Relaxed structures from a DFT study of an O vacancy near the interface of SiO2 on relaxed Si0.25Ge0.75(001)

They can include metastable forms and reference structures, such as a clean host or a free molecule. Learned potentials proposed many of the starting structures, and made any amorphous part.

A reaction's end (Ge70H5O71Si66, charge +1), relaxed in r2SCAN:
212
Lattice="11.2212 0 0 0 11.2212 0 0.0683 0.5976 30.4881" pbc="T T T"
O 10.597 5.535 0.085
O 11.161 0.305 0.363
O 3.586 11.125 0.437
Ge 6.694 1.163 0.496
Ge 1.689 7.414 0.49
O 5.382 9.296 0.459
Si 4.811 4.82 0.714
Si 6.693 6.387 0.733
Si 0.985 1.482 0.821
Si 10.103 10.367 0.843
Si 9.64 4.485 0.878
Si 5.893 8.372 1.72
Si 2.782 0.372 1.821
Ge 5.689 2.929 1.92
Ge 2.924 5.807 1.878
Ge 8.359 0.181 2.038
Ge 0.121 8.635 1.968
Ge 11.056 3.03 2.108
Ge 8.33 5.746 2.32
Ge 4.198 1.595 3.328
Ge 1.471 4.394 3.331
Ge 4.319 7.255 3.291
Ge 7.066 9.81 3.327
Ge 1.606 10.017 3.318
Ge 9.884 7.259 3.424
Ge 9.729 1.586 3.524
Ge 7.035 4.181 3.582
Ge 0.06 0.124 4.749
Ge 5.608 11.296 4.692
Si 2.849 2.993 4.754
Ge 5.594 5.732 4.792
Ge 0.052 5.771 4.781
Si 2.937 8.612 4.751
Si 8.5 8.599 4.826
Si 8.456 2.931 4.992
Ge 1.463 1.58 6.137
Ge 7.091 7.149 6.148
Ge 1.498 7.208 6.126
Ge 7.02 1.472 6.192
Si 4.2 4.347 6.174
Si 9.883 4.366 6.207
Si 4.256 9.959 6.162
Si 9.881 9.964 6.173
Ge 5.661 8.575 7.542
Ge 5.612 2.941 7.555
Ge 0.054 2.967 7.571
Ge 8.489 5.747 7.589
Ge 2.846 5.756 7.564
Ge 0.056 8.578 7.562
Ge 8.488 11.327 7.581
Ge 2.872 11.362 7.552
Ge 4.235 1.558 9.019
Ge 9.87 1.554 8.992
Ge 1.466 4.341 9.006
Ge 7.076 4.307 8.988
Ge 4.254 7.175 8.977
Ge 9.871 7.175 9.014
Ge 1.484 9.95 9.005
Ge 7.086 9.927 9
Si 8.499 2.942 10.386
Si 2.869 2.976 10.401
Ge 0.036 5.72 10.419
Ge 5.636 5.727 10.378
Si 2.892 8.562 10.397
Si 8.468 8.563 10.397
Ge 5.671 11.347 10.406
Ge 0.052 11.352 10.414
Si 9.843 9.934 11.742
Ge 1.493 1.585 11.796
Ge 7.121 1.56 11.794
Si 4.235 4.345 11.772
Si 9.851 4.302 11.778
Ge 1.506 7.13 11.781
Ge 7.062 7.15 11.766
Si 4.274 9.934 11.765
Ge 5.672 3.012 13.142
Ge 8.453 5.693 13.145
Ge 11.229 8.528 13.09
Ge 2.938 11.361 13.15
Ge 0.05 2.98 13.214
Ge 2.887 5.695 13.25
Ge 5.629 8.537 13.193
Ge 8.522 11.322 13.196
Ge 1.441 9.933 14.431
Ge 9.881 7.06 14.534
Ge 4.369 1.576 14.58
Ge 9.893 1.556 14.633
Ge 7.122 9.87 14.592
Ge 1.478 4.299 14.734
Ge 7.02 4.401 14.657
Ge 4.231 7.16 14.693
Si 8.414 2.936 15.942
Si 8.56 8.473 15.937
Si 2.717 8.568 15.933
Ge 0.144 11.329 15.973
Ge 5.776 11.315 15.989
Si 2.919 2.842 16.059
Ge 0.059 5.804 16.123
Ge 5.671 5.848 16.205
Si 10.349 9.495 17.101
Ge 3.811 10.339 17.058
Si 2.102 0.839 17.164
Si 7.202 1.496 17.331
Si 0.876 7.828 17.252
Ge 9.799 4.232 17.406
Si 4.248 4.299 17.411
Si 7.263 7.238 17.511
H 10.684 3.279 18.219
O 8.378 0.855 18.32
Si 5.59 2.707 18.527
O 3.245 5.078 18.516
O 6.589 8.363 18.549
H 4.04 9.996 18.527
O 9.924 9.924 18.642
O 1.965 0.802 18.829
Si 8.725 5.843 18.825
O 1.052 7.724 18.91
O 4.444 1.746 19.205
Si 9.026 11.044 19.382
O 0.756 5.241 19.578
O 9.858 6.761 19.574
O 6.522 3.333 19.741
Si 2.255 4.659 19.735
Si 2.938 1.659 19.796
O 2.188 3.076 19.859
Si 0.237 6.745 19.908
Si 6.702 9.085 19.984
O 7.764 10.282 20.077
O 7.844 5.425 20.422
O 9.971 0.593 20.47
O 5.264 9.637 20.502
H 7.674 6.343 20.794
Si 6.582 4.361 20.945
O 5.332 5.349 20.997
O 7.16 7.916 21.074
O 2.756 5.215 21.166
O 3.132 1.103 21.283
O 3.897 7.537 21.257
O 0.482 7.149 21.447
Si 4.033 5.999 21.711
Si 4.395 8.999 21.723
Si 10.534 11.443 21.956
O 3.133 9.875 22.16
O 9.967 9.948 22.186
O 0.918 11.391 22.205
O 6.849 3.581 22.31
Si 2.524 11.363 22.414
Si 6.88 7.979 22.698
O 5.482 8.764 22.934
O 9.917 1.25 23.03
Si 0.409 6.896 23.042
O 6.855 6.431 23.142
O 4.131 5.842 23.31
O 10.934 5.478 23.367
O 8.079 8.677 23.456
Si 9.608 9.152 23.533
O 1.856 6.998 23.742
O 10.678 7.988 23.733
Si 6.533 3.046 23.83
O 3.052 0.619 23.865
O 5.149 2.23 23.942
O 7.673 1.984 24.224
Si 9.284 1.951 24.338
O 9.773 3.465 24.37
Si 3.118 6.329 24.492
Si 10.083 4.997 24.66
Si 7.119 5.892 24.67
O 6.527 4.383 24.757
O 9.635 10.095 24.798
Si 4.075 1.408 24.852
O 8.716 5.844 24.86
O 2.713 5.042 25.356
O 3.85 7.418 25.428
O 9.716 1.233 25.721
O 3.207 2.492 25.66
O 6.434 6.977 25.662
O 4.791 11.644 25.937
O 10.954 5.154 25.998
Si 10.185 10.937 26.023
O 0.58 10.837 26.101
Si 3.203 3.916 26.402
Si 5.122 7.62 26.419
O 5.195 9.192 26.805
O 4.648 4.267 27.025
Si 4.508 10.623 27.188
O 2.897 10.485 27.311
O 9.567 10.302 27.374
Si 1.412 11.06 27.482
O 2.203 3.857 27.64
Si 10.734 5.104 27.595
O 1.317 1.408 27.807
O 4.968 6.764 27.782
O 9.232 5.614 27.939
O 10.949 3.587 28.162
Si 5.228 5.211 28.2
O 0.596 6.123 28.249
O 6.796 4.819 28.293
Si 1.181 2.89 28.406
O 0.646 10.238 28.649
O 5.034 11.163 28.64
Si 10.308 9.757 28.707
O 10.353 8.161 28.885
Si 8.069 5.462 29.051
Si 0.198 7.084 29.502
O 4.527 4.986 29.637
H 7.457 2.309 29.743
O 7.538 6.857 29.732
O 9.508 10.393 29.95
O 1.572 2.848 29.963
O 8.657 4.491 30.23
Si 5.109 11.336 30.281
H 2.759 9.036 30.445

A reaction's end (Ge70H5O71Si66, charge +1), relaxed in HSE06:
212
Lattice="11.2212 0 0 0 11.2212 0 0.0683 0.5976 30.4881" pbc="T T T"
O 10.572 5.57 0.116
O 11.146 0.303 0.378
Ge 6.686 1.167 0.497
Ge 1.677 7.416 0.49
O 5.384 9.294 0.464
O 3.591 11.115 0.458
Si 4.806 4.826 0.73
Si 6.69 6.379 0.745
Si 0.978 1.477 0.807
Si 10.093 10.361 0.84
Si 9.638 4.497 0.898
Si 5.89 8.37 1.721
Si 2.771 0.376 1.821
Ge 5.682 2.93 1.925
Ge 2.914 5.815 1.882
Ge 8.349 0.184 2.033
Ge 0.113 8.636 1.971
Ge 11.063 3.036 2.105
Ge 8.321 5.749 2.339
Ge 4.183 1.605 3.33
Ge 1.468 4.401 3.335
Ge 4.307 7.266 3.289
Ge 7.059 9.815 3.327
Ge 1.594 10.025 3.318
Ge 9.874 7.271 3.43
Ge 9.72 1.595 3.515
Ge 7.02 4.182 3.59
Ge 0.047 0.134 4.742
Si 2.928 8.624 4.748
Ge 5.595 11.302 4.684
Si 2.84 3.004 4.758
Ge 5.579 5.742 4.787
Ge 0.041 5.779 4.779
Si 8.489 8.61 4.83
Si 8.449 2.936 4.99
Ge 1.448 1.59 6.131
Ge 1.486 7.22 6.121
Ge 7.075 7.161 6.141
Ge 7.006 1.48 6.185
Si 4.187 4.36 6.172
Si 9.871 4.377 6.202
Si 4.242 9.972 6.158
Si 9.869 9.979 6.169
Ge 2.858 0.154 7.544
Ge 5.6 2.955 7.548
Ge 5.647 8.588 7.534
Ge 0.041 2.979 7.564
Ge 2.833 5.769 7.56
Ge 8.473 5.76 7.578
Ge 0.042 8.592 7.555
Ge 8.475 11.341 7.576
Ge 4.216 1.575 9.011
Ge 9.853 1.571 8.987
Ge 7.062 4.325 8.98
Ge 1.452 4.354 8.999
Ge 4.236 7.193 8.97
Ge 9.849 7.193 9.004
Ge 7.068 9.944 8.993
Ge 1.468 9.967 8.998
Si 2.853 2.991 10.397
Si 8.483 2.963 10.377
Ge 5.62 5.745 10.368
Ge 11.235 5.735 10.401
Si 2.875 8.581 10.388
Si 8.449 8.583 10.389
Ge 0.037 11.372 10.406
Ge 5.65 11.365 10.396
Si 9.822 9.957 11.73
Ge 1.475 1.603 11.794
Ge 7.095 1.588 11.778
Si 9.835 4.322 11.767
Si 4.221 4.363 11.76
Ge 1.478 7.149 11.757
Ge 7.041 7.174 11.757
Si 4.252 9.955 11.755
Ge 5.653 3.034 13.14
Ge 8.436 5.717 13.126
Ge 11.207 8.548 13.07
Ge 2.921 11.379 13.147
Ge 0.03 3.006 13.209
Ge 2.853 5.71 13.215
Ge 5.603 8.56 13.184
Ge 8.501 11.358 13.173
Ge 1.413 9.948 14.416
Ge 9.862 7.082 14.519
Ge 4.348 1.598 14.579
Ge 9.855 1.59 14.623
Ge 7.015 4.432 14.646
Ge 7.087 9.923 14.571
Ge 1.464 4.33 14.722
Ge 4.168 7.191 14.658
Si 8.571 8.547 15.895
Si 2.679 8.597 15.931
Ge 0.109 11.352 15.935
Si 2.892 2.863 16.044
Si 8.398 2.978 15.96
Ge 5.762 11.361 16.002
Ge 0.052 5.844 16.109
Ge 5.591 5.848 16.148
Ge 3.777 10.374 17.045
Si 2.051 0.86 17.129
Si 10.343 9.534 17.109
Si 7.066 7.431 17.327
Si 0.847 7.851 17.263
Si 7.203 1.541 17.361
Ge 9.888 4.22 17.385
Si 4.249 4.278 17.411
H 10.841 3.211 18.045
O 8.41 0.916 18.311
H 7.891 6.35 18.28
O 3.274 5.083 18.5
O 6.549 8.431 18.505
H 3.989 10.012 18.512
Si 5.524 2.648 18.562
O 9.901 9.959 18.635
O 1.84 0.815 18.782
O 1.014 7.725 18.914
O 4.331 1.603 18.976
Si 8.928 5.482 19.196
Si 9.016 11.086 19.384
O 0.856 5.24 19.639
Si 2.896 1.6 19.725
O 9.92 6.635 19.73
O 2.246 3.059 19.835
Si 2.347 4.639 19.758
O 6.196 3.146 19.948
Si 0.313 6.73 19.974
Si 6.681 9.125 19.977
O 7.719 10.347 20.018
O 8.024 4.926 20.396
O 9.967 0.61 20.477
O 5.228 9.654 20.467
Si 6.645 4.273 20.988
O 5.512 5.412 21.036
O 7.171 7.982 21.02
O 3.158 1.032 21.192
O 2.927 5.149 21.16
O 3.944 7.52 21.27
O 0.607 7.164 21.486
Si 4.169 5.987 21.717
Si 4.422 8.994 21.724
Si 10.559 11.466 21.957
O 3.148 9.855 22.175
O 10.026 9.964 22.184
O 0.947 11.433 22.186
O 6.884 3.541 22.385
Si 2.554 11.356 22.383
Si 6.932 7.978 22.63
O 5.538 8.784 22.901
O 9.928 1.26 23.031
Si 0.478 6.918 23.081
O 6.876 6.463 23.162
O 4.184 5.833 23.318
O 10.988 5.506 23.386
O 8.137 8.665 23.396
Si 9.647 9.158 23.519
O 10.746 8.023 23.738
O 3.097 0.652 23.812
O 1.912 7.003 23.795
Si 6.576 3.054 23.899
O 5.207 2.217 24.015
O 7.73 2.017 24.324
Si 9.339 1.964 24.358
O 9.866 3.465 24.369
Si 3.183 6.316 24.503
Si 10.123 5.006 24.66
Si 7.153 5.916 24.67
O 6.55 4.413 24.794
O 8.75 5.835 24.843
O 9.637 10.093 24.793
Si 4.097 1.393 24.858
O 2.778 5.027 25.361
O 3.915 7.4 25.44
O 9.8 1.229 25.721
O 3.221 2.467 25.668
O 6.501 6.989 25.7
O 4.768 11.599 25.941
O 10.963 5.174 26.016
Si 10.211 10.918 26.016
O 0.602 10.777 26.107
Si 3.221 3.889 26.41
Si 5.174 7.605 26.438
O 5.216 9.173 26.849
O 4.651 4.218 27.075
Si 4.51 10.597 27.207
O 2.903 10.449 27.348
O 9.576 10.303 27.369
Si 1.419 11.03 27.488
O 2.189 3.835 27.62
Si 10.729 5.087 27.604
O 1.316 1.381 27.789
O 5 6.732 27.787
O 9.229 5.591 27.96
O 10.942 3.562 28.143
Si 5.236 5.186 28.223
O 6.797 4.781 28.34
O 0.584 6.092 28.288
Si 1.172 2.863 28.381
Si 10.306 9.753 28.702
O 0.642 10.232 28.663
O 5.033 11.162 28.651
O 10.353 8.157 28.869
Si 8.07 5.443 29.073
Si 0.18 7.081 29.509
H 7.446 2.319 29.744
O 4.524 4.994 29.659
O 7.535 6.837 29.751
O 1.556 2.823 29.94
O 9.508 10.381 29.948
O 8.666 4.485 30.256
Si 5.106 11.331 30.287
H 2.75 9.035 30.446

A reaction's end (Ge70H5O71Si66, charge +1), relaxed in HSE06:
212
Lattice="11.2212 0 0 0 11.2212 0 0.0683 0.5976 30.4881" pbc="T T T"
O 10.591 5.542 0.111
O 11.163 0.291 0.384
Ge 6.697 1.157 0.496
Ge 1.694 7.408 0.515
O 5.391 9.288 0.456
O 3.597 11.112 0.454
Si 4.819 4.826 0.739
Si 0.987 1.471 0.814
Si 6.699 6.385 0.761
Si 9.639 4.486 0.896
Si 10.107 10.354 0.857
Si 5.892 8.373 1.726
Si 2.783 0.37 1.825
Ge 5.693 2.921 1.925
Ge 2.928 5.803 1.901
Ge 8.358 0.175 2.043
Ge 0.124 8.628 1.989
Ge 11.065 3.025 2.109
Ge 8.334 5.742 2.345
Ge 4.197 1.594 3.335
Ge 1.474 4.386 3.344
Ge 4.321 7.259 3.302
Ge 7.067 9.806 3.336
Ge 1.61 10.018 3.328
Ge 9.888 7.256 3.444
Ge 9.731 1.582 3.526
Ge 7.034 4.17 3.593
Ge 5.607 11.291 4.696
Ge 0.06 0.121 4.754
Si 2.852 2.989 4.766
Ge 5.595 5.728 4.796
Ge 0.054 5.764 4.793
Si 2.94 8.613 4.76
Si 8.499 8.595 4.838
Si 8.46 2.924 5
Ge 1.464 1.574 6.144
Ge 1.501 7.205 6.133
Ge 7.021 1.465 6.197
Si 4.201 4.345 6.179
Si 9.884 4.359 6.215
Ge 7.092 7.142 6.155
Si 4.258 9.957 6.17
Si 9.883 9.961 6.178
Ge 5.662 8.569 7.546
Ge 5.614 2.938 7.558
Ge 0.055 2.961 7.577
Ge 8.49 5.74 7.596
Ge 2.849 5.752 7.571
Ge 0.056 8.574 7.567
Ge 8.489 11.321 7.587
Ge 2.873 11.357 7.559
Ge 9.87 1.549 8.998
Ge 4.236 1.555 9.024
Ge 1.468 4.335 9.011
Ge 7.077 4.302 8.995
Ge 4.255 7.171 8.983
Ge 9.871 7.171 9.02
Ge 1.484 9.944 9.012
Ge 7.087 9.919 9.005
Si 8.499 2.937 10.391
Si 2.87 2.971 10.407
Ge 0.037 5.714 10.422
Ge 5.636 5.722 10.384
Si 2.893 8.556 10.402
Si 8.468 8.556 10.404
Ge 0.052 11.347 10.419
Ge 5.671 11.341 10.407
Si 9.841 9.928 11.745
Ge 1.492 1.579 11.801
Ge 7.12 1.552 11.794
Si 4.235 4.34 11.776
Si 9.851 4.298 11.779
Ge 1.508 7.123 11.783
Ge 7.062 7.144 11.775
Si 4.274 9.928 11.766
Ge 5.672 3.003 13.14
Ge 8.454 5.684 13.15
Ge 11.226 8.519 13.087
Ge 0.049 2.979 13.216
Ge 5.627 8.535 13.197
Ge 8.52 11.317 13.198
Ge 2.938 11.353 13.151
Ge 2.886 5.688 13.253
Ge 1.442 9.92 14.427
Ge 9.883 7.055 14.537
Ge 4.364 1.572 14.58
Ge 9.888 1.555 14.633
Ge 7.121 9.867 14.599
Ge 1.47 4.302 14.739
Ge 7.025 4.38 14.658
Ge 4.229 7.156 14.695
Si 8.561 8.465 15.937
Si 2.707 8.558 15.936
Si 2.912 2.84 16.05
Si 8.426 2.934 15.961
Ge 0.141 11.321 15.953
Ge 5.772 11.32 15.99
Ge 0.042 5.792 16.135
Ge 5.679 5.835 16.188
Ge 3.796 10.344 17.044
Si 2.087 0.84 17.148
Si 10.352 9.491 17.092
Si 7.191 1.507 17.34
Si 0.865 7.817 17.254
Ge 9.786 4.244 17.439
Si 4.247 4.296 17.393
Si 7.299 7.184 17.492
H 10.682 3.265 18.213
O 8.315 0.835 18.367
Si 5.567 2.705 18.523
O 3.247 5.085 18.489
O 6.578 8.321 18.522
H 4.016 9.997 18.515
O 9.93 9.948 18.628
O 1.929 0.808 18.811
Si 8.684 5.803 18.916
O 1.039 7.711 18.912
O 4.413 1.691 19.099
Si 9.024 11.036 19.389
O 0.766 5.228 19.565
O 9.858 6.744 19.587
Si 2.268 4.66 19.711
Si 2.936 1.652 19.751
O 2.217 3.08 19.835
O 6.401 3.295 19.802
Si 0.229 6.723 19.904
Si 6.67 9.095 19.903
O 7.793 10.203 20.093
O 7.804 5.429 20.335
O 9.946 0.588 20.488
O 5.266 9.624 20.477
H 7.373 6.914 20.753
Si 6.619 4.416 20.907
O 5.358 5.404 21.02
O 7.091 7.85 21.048
O 2.775 5.215 21.137
O 3.181 1.117 21.24
O 3.881 7.552 21.263
O 0.492 7.103 21.449
Si 4.034 6.005 21.702
Si 4.372 9.013 21.701
Si 10.568 11.476 21.958
O 3.133 9.91 22.135
O 10.093 9.958 22.212
O 0.953 11.487 22.171
O 6.885 3.656 22.3
Si 2.553 11.414 22.385
Si 6.855 7.999 22.746
O 5.48 8.807 22.9
O 9.933 1.251 23.045
Si 0.4 6.856 23.039
O 6.855 6.477 23.193
O 4.102 5.862 23.302
O 8.085 8.776 23.316
O 10.948 5.432 23.38
Si 9.637 9.15 23.512
O 10.618 7.918 23.704
O 3.085 0.651 23.836
Si 6.548 3.082 23.79
O 1.828 7.003 23.771
O 5.186 2.229 23.912
O 7.698 2.037 24.196
Si 9.296 1.946 24.353
O 9.853 3.429 24.462
Si 3.108 6.34 24.498
Si 10.103 4.98 24.685
Si 7.12 5.887 24.703
Si 4.111 1.427 24.832
O 6.498 4.397 24.753
O 9.62 10.011 24.828
O 8.713 5.798 24.858
O 2.727 5.058 25.373
O 3.866 7.425 25.419
O 3.255 2.519 25.636
O 9.662 1.169 25.719
O 6.45 6.988 25.688
O 4.797 11.65 25.926
O 10.956 5.213 26.019
Si 10.16 10.889 26.031
O 0.556 10.812 26.092
Si 3.219 3.924 26.407
Si 5.122 7.628 26.428
O 5.19 9.202 26.798
O 4.649 4.28 27.055
Si 4.502 10.634 27.18
O 2.891 10.498 27.282
O 9.557 10.27 27.39
Si 1.4 11.054 27.461
O 2.205 3.834 27.629
Si 10.736 5.114 27.612
O 1.295 1.402 27.767
O 4.963 6.775 27.787
O 9.236 5.618 27.965
O 10.948 3.584 28.137
Si 5.23 5.229 28.222
O 6.797 4.84 28.31
O 0.605 6.106 28.287
Si 1.171 2.876 28.384
O 0.649 10.237 28.637
O 5.017 11.16 28.639
Si 10.318 9.745 28.718
O 10.375 8.153 28.896
Si 8.071 5.47 29.074
Si 0.205 7.075 29.529
H 7.46 2.306 29.742
O 4.535 5.015 29.659
O 7.539 6.859 29.76
O 1.554 2.817 29.94
O 9.524 10.379 29.961
O 8.658 4.495 30.246
Si 5.109 11.326 30.282
H 2.76 9.027 30.457
